1. SrMg<sub>2</sub>PtGe in I4mm, neutral V<sub>Ge</sub>, supercell size: 25 atoms: HSE06 hybrid DFT density of states within about 0.4 eV of the Fermi energy 0.337 states/eV per atom